DFT results

According to DFT-r2SCAN, Fe4Mn3Pd (010) (space group Fmmm) has an E_surf of 1.76 J/m2.

At the DFT-r2SCAN level, AlBe3Ni8Si4 (3-1-21) (space group R3) (no spin) shows an E_surf of 2.26 J/m2.